Co1 Ir1 Re6 [P4/mmm], lattice parameters set to Mn6IrCo values by r²SCAN -> density of states within about 0.2 eV of the Fermi level 0.577 states/eV per atom
Bi1 In2 Sb1 [P21/m], (100) in-plane biaxial strain of +1.5% by PBEsol -> density of states within about 0.2 eV of the Fermi level 0.373 states/eV per atom, mean in-plane stress, positive in tension 0.638 GPa
Pb2CGe [R3m] by r²SCAN -> density of states within about 0.2 eV of the Fermi level 0.222 states/eV per atom, mean Fermi velocity 5.760 10⁵ m/s
Cl1 S1 V1 [C2/m] by LDA -> density of states within about 0.2 eV of the Fermi level 0.683 states/eV per atom